Simulation summary

TPSS gives monoclinic Mg₂PbI₃Br₃ [Pm] a theoretical E_gap of 2.44 eV.